Compound	Space group	System	Theory	Remark	Result
Si (elemental silicon)	-	migration of the B$_{\mathrm{Si}}$–v$_{\mathrm{Si}}$ pair, path: the lowest for long-range travel, charge 0	GGA-PBEsol	a rival form or path lies close; the same calculation in r2SCAN missed its lab check	migration volume ΔV$_m$ = ∂E$_m$/∂P -13.1 Å^3; minimum ∂E$_m$/∂ε$_{biax}$ over orientations, (001) plane, tensile strain positive 89 meV/%; biaxial strain sensitivity of the activation energy for migration, (001) plane, tension positive, signed maximum over orientations 99 meV/%; (∂E$_m$/∂ε)_min over orientations, uniaxial stress along [110], tension positive -51 meV/%; (∂E$_m$/∂ε)_max over orientations, uniaxial stress along [110], tension positive 134 meV/%
cubic yttrium(III) oxide	#206	interstitial carbon diffusion, path: the lowest for long-range travel, charge +4	r²SCAN	a rival form or path lies close; not checked against measurements	migration volume ΔV$_m$ = ∂E$_m$/∂P -3.2 Å^3; minimum ∂E$_m$/∂ε$_{biax}$ over orientations, (001) plane, tensile strain positive -61 meV/%; biaxial strain sensitivity of the activation energy for migration, (001) plane, tension positive, signed maximum over orientations 81 meV/%; (∂E$_m$/∂ε)_min over orientations, uniaxial stress along [110], tension positive -44 meV/%; (∂E$_m$/∂ε)_max over orientations, uniaxial stress along [110], tension positive 86 meV/%
alpha-aluminium oxide	#167	interstitial ruthenium diffusion, path: the lowest for long-range travel within one plane, charge +1	HSE	a rival form or path lies close; not checked against measurements	migration volume ΔV$_m$ = ∂E$_m$/∂P 4.1 Å^3
4H-carborundum	-	migration of the Sn$_{\mathrm{Si}}$–v$_{\mathrm{Si}}$ pair, path: the lowest for long-range travel within one plane, charge 0	r²SCAN	a rival form or path lies close; not checked against measurements	migration volume ΔV$_m$ = ∂E$_m$/∂P 11.8 Å^3
HfO$_2$ (hafnium dioxide)	#29	interstitial manganese diffusion, path: the lowest for long-range travel along one line, charge 0	HSE	a change of spin could lower the barrier; a rival form or path lies close; not checked against measurements	migration volume ΔV$_m$ = ∂E$_m$/∂P 6.7 Å^3
GaN (gallium mononitride)	-	migration of the Sn$_{\mathrm{Ga}}$–v$_{\mathrm{Ga}}$ pair, path: the lowest for long-range travel within one plane, charge -2	GGA-PBEsol	a rival form or path lies close; not checked against measurements	migration volume ΔV$_m$ = ∂E$_m$/∂P 0.9 Å^3; slope of migration energy vs. tensile biaxial strain in the (001) plane -27 meV/%; (∂E$_m$/∂ε)_min over orientations, uniaxial stress along [100], tension positive -30 meV/%; (∂E$_m$/∂ε)_max over orientations, uniaxial stress along [100], tension positive 3 meV/%
monoclinic zirconium oxide	-	interstitial gold diffusion, path: the lowest for long-range travel within one plane, charge +3	GGA-PBEsol	a rival form or path lies close; not checked against measurements	migration volume ΔV$_m$ = ∂E$_m$/∂P 20.9 Å^3; slope of migration energy vs. tensile biaxial strain in the (001) plane 95 meV/%; dE_m/dε (uniaxial stress ∥ [100], tensile ε > 0) -40 meV/%
ordered Hf$_{0.5}$Zr$_{0.5}$O$_2$	#7	interstitial silver diffusion, an ordered alloy, path: the lowest for long-range travel along one line, charge +1	GGA-PBEsol	a rival form or path lies close; not checked against measurements	migration volume ΔV$_m$ = ∂E$_m$/∂P 2.7 Å^3; slope of migration energy vs. tensile biaxial strain in the (001) plane -126 meV/%; dE_m/dε (uniaxial stress ∥ [100], tensile ε > 0) -85 meV/%
C	Fd-3m	B migration by the interstitial mechanism, path: the lowest for long-range travel, charge +1	GGA-PBEsol	a rival form or path lies close; the same calculation in r2SCAN missed its lab check	migration volume ΔV$_m$ = ∂E$_m$/∂P -1.5 Å^3; minimum ∂E$_m$/∂ε$_{biax}$ over orientations, (001) plane, tensile strain positive -27 meV/%; biaxial strain sensitivity of the activation energy for migration, (001) plane, tension positive, signed maximum over orientations 127 meV/%; (∂E$_m$/∂ε)_min over orientations, uniaxial stress along [110], tension positive -196 meV/%; (∂E$_m$/∂ε)_max over orientations, uniaxial stress along [110], tension positive 169 meV/%
Ge (germanium)	-	interstitial bromine diffusion, path: the lowest for long-range travel, charge +1	HSE	the same calculation in r2SCAN missed its lab check	migration volume ΔV$_m$ = ∂E$_m$/∂P 4.4 Å^3; minimum ∂E$_m$/∂ε$_{biax}$ over orientations, (001) plane, tensile strain positive -54 meV/%; biaxial strain sensitivity of the activation energy for migration, (001) plane, tension positive, signed maximum over orientations 32 meV/%; (∂E$_m$/∂ε)_min over orientations, uniaxial stress along [110], tension positive -64 meV/%; (∂E$_m$/∂ε)_max over orientations, uniaxial stress along [110], tension positive 50 meV/%
bixbyite indium sesquioxide	-	interstitial nitrogen diffusion, path: the lowest for long-range travel, charge +3	HSE	a rival form or path lies close; not checked against measurements	migration volume ΔV$_m$ = ∂E$_m$/∂P -3.2 Å^3; minimum ∂E$_m$/∂ε$_{biax}$ over orientations, (001) plane, tensile strain positive 14 meV/%; biaxial strain sensitivity of the activation energy for migration, (001) plane, tension positive, signed maximum over orientations 48 meV/%; (∂E$_m$/∂ε)_min over orientations, uniaxial stress along [110], tension positive -42 meV/%; (∂E$_m$/∂ε)_max over orientations, uniaxial stress along [110], tension positive 75 meV/%
monoclinic gallia	-	migration of the Mg$_{\mathrm{Ga}}$–v$_{\mathrm{Ga}}$ pair, path: the lowest for long-range travel along one line, charge -4	HSE	the pair may not be bound; a rival form or path lies close; not checked against measurements	migration volume ΔV$_m$ = ∂E$_m$/∂P -3.3 Å^3; slope of migration energy vs. tensile biaxial strain in the (001) plane 44 meV/%; dE_m/dε (uniaxial stress ∥ [100], tensile ε > 0) 100 meV/%
C54 titanium disilicide	#70	migration of the P$_{\mathrm{Si}}$–v$_{\mathrm{Si}}$ pair, path: the lowest for long-range travel along one line	RPBE	a rival form or path lies close; not checked against measurements	migration volume ΔV$_m$ = ∂E$_m$/∂P 1.9 Å^3; slope of migration energy vs. tensile biaxial strain in the (001) plane -25 meV/%; dE_m/dε (uniaxial stress ∥ [100], tensile ε > 0) -32 meV/%
hafnon (hafnium(IV) silicate)	-	interstitial arsenic diffusion, path: the lowest for long-range travel along one line, charge -1	HSE	a rival form or path lies close; not checked against measurements	migration volume ΔV$_m$ = ∂E$_m$/∂P 0.4 Å^3; slope of migration energy vs. tensile biaxial strain in the (001) plane -118 meV/%; (∂E$_m$/∂ε)_min over orientations, uniaxial stress along [100], tension positive -140 meV/%; (∂E$_m$/∂ε)_max over orientations, uniaxial stress along [100], tension positive 28 meV/%
Al (aluminium)	-	migration of the Sn$_{\mathrm{Al}}$–v$_{\mathrm{Al}}$ pair, path: the lowest for long-range travel	GGA-PBEsol	this method missed its lab check	migration volume ΔV$_m$ = ∂E$_m$/∂P 3.8 Å^3; minimum ∂E$_m$/∂ε$_{biax}$ over orientations, (111) plane, tensile strain positive -29 meV/%; biaxial strain sensitivity of the activation energy for migration, (111) plane, tension positive, signed maximum over orientations -15 meV/%; (∂E$_m$/∂ε)_min over orientations, uniaxial stress along [100], tension positive -46 meV/%; (∂E$_m$/∂ε)_max over orientations, uniaxial stress along [100], tension positive 22 meV/%
A-lanthanum(III) oxide	-	migration of the Sn$_{\mathrm{La}}$–v$_{\mathrm{La}}$ pair, path: the lowest for long-range travel within one plane, charge -2	r²SCAN	a rival form or path lies close; depends on the cell's size; not checked against measurements	migration volume ΔV$_m$ = ∂E$_m$/∂P 15.0 Å^3; slope of migration energy vs. tensile biaxial strain in the (001) plane -64 meV/%; (∂E$_m$/∂ε)_min over orientations, uniaxial stress along [100], tension positive -71 meV/%; (∂E$_m$/∂ε)_max over orientations, uniaxial stress along [100], tension positive 101 meV/%
alpha-Ti	P63/mmc	F migration by the interstitial mechanism, path: the lowest for long-range travel	GGA-PBEsol	this method missed its lab check	migration volume ΔV$_m$ = ∂E$_m$/∂P 4.7 Å^3; slope of migration energy vs. tensile biaxial strain in the (001) plane -41 meV/%; (∂E$_m$/∂ε)_min over orientations, uniaxial stress along [100], tension positive -14 meV/%; (∂E$_m$/∂ε)_max over orientations, uniaxial stress along [100], tension positive -10 meV/%
Mo (molybdenum)	-	migration of the Sn$_{\mathrm{Mo}}$–v$_{\mathrm{Mo}}$ pair, path: the lowest for long-range travel	RPBE	the same calculation in PBEsol missed its lab check	migration volume ΔV$_m$ = ∂E$_m$/∂P 0.5 Å^3; minimum ∂E$_m$/∂ε$_{biax}$ over orientations, (110) plane, tensile strain positive -51 meV/%; biaxial strain sensitivity of the activation energy for migration, (110) plane, tension positive, signed maximum over orientations 52 meV/%; (∂E$_m$/∂ε)_min over orientations, uniaxial stress along [100], tension positive -10 meV/%; (∂E$_m$/∂ε)_max over orientations, uniaxial stress along [100], tension positive 8 meV/%
ZnO (zinc monoxide)	-	interstitial cobalt diffusion, path: the lowest for long-range travel within one plane, charge +2	HSE	a rival form or path lies close; a doubtful electronic state; not checked against measurements	migration volume ΔV$_m$ = ∂E$_m$/∂P 7.6 Å^3
beta-trisilicon tetranitride	-	interstitial sulfur diffusion, path: the lowest for long-range travel along one line, charge -2	r²SCAN	a rival form or path lies close; not checked against measurements	migration volume ΔV$_m$ = ∂E$_m$/∂P -0.1 Å^3; slope of migration energy vs. tensile biaxial strain in the (001) plane -4 meV/%; (∂E$_m$/∂ε)_min over orientations, uniaxial stress along [100], tension positive -37 meV/%; (∂E$_m$/∂ε)_max over orientations, uniaxial stress along [100], tension positive 31 meV/%
Ru (elemental ruthenium)	-	migration of the Re$_{\mathrm{Ru}}$–v$_{\mathrm{Ru}}$ pair, path: the lowest for long-range travel	RPBE	a rival form or path lies close; the same calculation in PBEsol missed its lab check	migration volume ΔV$_m$ = ∂E$_m$/∂P 2.8 Å^3; slope of migration energy vs. tensile biaxial strain in the (001) plane -80 meV/%; (∂E$_m$/∂ε)_min over orientations, uniaxial stress along [100], tension positive -57 meV/%; (∂E$_m$/∂ε)_max over orientations, uniaxial stress along [100], tension positive 23 meV/%
alpha-beryllium monoxide	-	migration of the N$_{\mathrm{O}}$–v$_{\mathrm{O}}$ pair, path: the lowest for long-range travel within one plane, charge +1	HSE	a rival form or path lies close; not checked against measurements	migration volume ΔV$_m$ = ∂E$_m$/∂P 1.3 Å^3; slope of migration energy vs. tensile biaxial strain in the (001) plane 22 meV/%; (∂E$_m$/∂ε)_min over orientations, uniaxial stress along [100], tension positive -37 meV/%; (∂E$_m$/∂ε)_max over orientations, uniaxial stress along [100], tension positive 98 meV/%
α-quartz silicon(IV) oxide	#154	interstitial boron diffusion, path: the lowest for long-range travel along one line, charge +3	r²SCAN	a rival form or path lies close; not checked against measurements	migration volume ΔV$_m$ = ∂E$_m$/∂P -4.7 Å^3; slope of migration energy vs. tensile biaxial strain in the (001) plane 19 meV/%; (∂E$_m$/∂ε)_min over orientations, uniaxial stress along [100], tension positive -15 meV/%; (∂E$_m$/∂ε)_max over orientations, uniaxial stress along [100], tension positive 22 meV/%
AlN (aluminium nitride)	-	interstitial carbon diffusion, path: the lowest for long-range travel within one plane, charge +2	GGA-PBEsol	a rival form or path lies close; not checked against measurements	migration volume ΔV$_m$ = ∂E$_m$/∂P -4.1 Å^3; slope of migration energy vs. tensile biaxial strain in the (001) plane 122 meV/%; (∂E$_m$/∂ε)_min over orientations, uniaxial stress along [100], tension positive -18 meV/%; (∂E$_m$/∂ε)_max over orientations, uniaxial stress along [100], tension positive 117 meV/%
alpha-quartz germanium oxide	-	migration of the F$_{\mathrm{O}}$–v$_{\mathrm{O}}$ pair, path: the lowest for long-range travel, charge +1	r²SCAN	a rival form or path lies close; not checked against measurements	migration volume ΔV$_m$ = ∂E$_m$/∂P -7.7 Å^3; slope of migration energy vs. tensile biaxial strain in the (001) plane 14 meV/%; (∂E$_m$/∂ε)_min over orientations, uniaxial stress along [100], tension positive -13 meV/%; (∂E$_m$/∂ε)_max over orientations, uniaxial stress along [100], tension positive 30 meV/%
GaAs (gallium monoarsenide)	-	interstitial hydrogen diffusion, path: the lowest for long-range travel, charge +1	HSE	the same calculation in r2SCAN missed its lab check	migration volume ΔV$_m$ = ∂E$_m$/∂P -6.6 Å^3; minimum ∂E$_m$/∂ε$_{biax}$ over orientations, (001) plane, tensile strain positive 21 meV/%; biaxial strain sensitivity of the activation energy for migration, (001) plane, tension positive, signed maximum over orientations 62 meV/%; (∂E$_m$/∂ε)_min over orientations, uniaxial stress along [110], tension positive 8 meV/%; (∂E$_m$/∂ε)_max over orientations, uniaxial stress along [110], tension positive 53 meV/%
InGaZnO$_4$ (indium gallium zinc oxide)	#10	interstitial chromium diffusion, with its cations ordered, path: the lowest for long-range travel along one line, charge +3	GGA-PBEsol	depends on the cell's size; a rival form or path lies close; not checked against measurements	migration volume ΔV$_m$ = ∂E$_m$/∂P -1.4 Å^3
Cu (copper)	-	migration of the Nb$_{\mathrm{Cu}}$–v$_{\mathrm{Cu}}$ pair, path: the lowest for long-range travel	GGA-PBEsol	a rival form or path lies close; this method missed its lab check	migration volume ΔV$_m$ = ∂E$_m$/∂P 2.1 Å^3; minimum ∂E$_m$/∂ε$_{biax}$ over orientations, (111) plane, tensile strain positive -39 meV/%; biaxial strain sensitivity of the activation energy for migration, (111) plane, tension positive, signed maximum over orientations -17 meV/%; (∂E$_m$/∂ε)_min over orientations, uniaxial stress along [100], tension positive -69 meV/%; (∂E$_m$/∂ε)_max over orientations, uniaxial stress along [100], tension positive 44 meV/%
Rh (metallic rhodium)	-	migration of the Ni$_{\mathrm{Rh}}$–v$_{\mathrm{Rh}}$ pair, path: the lowest for long-range travel	RPBE	the same calculation in PBEsol missed its lab check	migration volume ΔV$_m$ = ∂E$_m$/∂P 2.4 Å^3; minimum ∂E$_m$/∂ε$_{biax}$ over orientations, (111) plane, tensile strain positive -63 meV/%; biaxial strain sensitivity of the activation energy for migration, (111) plane, tension positive, signed maximum over orientations -46 meV/%; (∂E$_m$/∂ε)_min over orientations, uniaxial stress along [100], tension positive -98 meV/%; (∂E$_m$/∂ε)_max over orientations, uniaxial stress along [100], tension positive 28 meV/%
Ag	Fm-3m	Ru migration by the vacancy mechanism, path: the lowest for long-range travel, on Ag's site, paired with a vacancy of Ag	r²SCAN	a rival form or path lies close; the same calculation in PBEsol missed its lab check	migration volume ΔV$_m$ = ∂E$_m$/∂P 3.6 Å^3; minimum ∂E$_m$/∂ε$_{biax}$ over orientations, (111) plane, tensile strain positive -27 meV/%; biaxial strain sensitivity of the activation energy for migration, (111) plane, tension positive, signed maximum over orientations -23 meV/%; (∂E$_m$/∂ε)_min over orientations, uniaxial stress along [100], tension positive -68 meV/%; (∂E$_m$/∂ε)_max over orientations, uniaxial stress along [100], tension positive 29 meV/%
MnP-type NiSi	Pnma	Ag migration by the vacancy mechanism, path: the lowest for long-range travel, on Ni's site, paired with a vacancy of Ni	RPBE	a rival form or path lies close; not checked against measurements	migration volume ΔV$_m$ = ∂E$_m$/∂P 5.4 Å^3; slope of migration energy vs. tensile biaxial strain in the (001) plane -17 meV/%; dE_m/dε (uniaxial stress ∥ [100], tensile ε > 0) 14 meV/%
zinc-blende SiGe	F-43m	S migration by the interstitial mechanism, an ordered alloy, path: the lowest for long-range travel, charge 0	HSE	a rival form or path lies close; not checked against measurements	migration volume ΔV$_m$ = ∂E$_m$/∂P 0.2 Å^3; minimum ∂E$_m$/∂ε$_{biax}$ over orientations, (001) plane, tensile strain positive -95 meV/%; biaxial strain sensitivity of the activation energy for migration, (001) plane, tension positive, signed maximum over orientations 186 meV/%; (∂E$_m$/∂ε)_min over orientations, uniaxial stress along [110], tension positive -52 meV/%; (∂E$_m$/∂ε)_max over orientations, uniaxial stress along [110], tension positive 122 meV/%